Computed values

Crystal	Symmetry	System	Functional	Remark	Mean electron mass [m_e]	measured
silicon dioxide	P6_422, hexagonal	(0001)-plane biaxial strain: +3%	MS2	-	0.51	SiO2 (amorphous): electron mass 0.5 m_e (film, tunnelling effective mass, thermally grown thin oxide, Fowler-Nordheim tunnelling)
Hf2N2O	Cmc2_1, orthorhombic	-	DFT-r2SCAN	-	0.88	-
Hf3S5Se	P3m1, trigonal	-	PBE+D3(BJ)	-	0.54	-
ordered Ga0.5Al0.5N	P3m1, trigonal	biaxially strained by -1.5% in the (0001) plane, cell otherwise fixed	DFT-PBE	-	0.27	-
CsLuC2O6	C2/c	+1% uniaxial strain along [100]	DFT-r2SCAN	-	1.06	-
ZrO2	Pca21	+0.5% biaxial strain in the (001) plane	DFT (LDA)	doubtful	1.83	-
chromium tantalate	I4_1md, tetragonal	(110)-plane biaxial strain: +0.8%	DFT-PBEsol	doubtful	1.71	-
CdPbSe2	R-3m, rhombohedral	-	TPSS	-	0.19	-
ordered Sc0.5Ga0.5N	P3m1, trigonal	sheared by +5.4% between the [11-20] and [0001] axes	DFT-PBEsol	-	0.26	-
TiSiC2	P3m1, trigonal	-	DFT-PBE	-	0.92	-
CsInCl4	P42/nmc	at 8 GPa	DFT-PBEsol	-	0.43	-
ordered InP0.25As0.75	Cmm2, orthorhombic	-	r2SCAN+D3(BJ)-ATM	-	0.03	-
Al2GaN3	Immm, orthorhombic	-	DFT-r2SCAN	-	0.38	-
MoWS2Se2	Cm, monoclinic	(100)-plane biaxial strain: -0.75%	DFT (LDA)	-	0.60	-
MoSeTe	R3m, rhombohedral	sheared by +1.5% between the [1-100] and [0001] axes	PW91	doubtful	0.54	-
NbTaRb2O6	Fm-3m, cubic	-	SCAN	-	0.42	-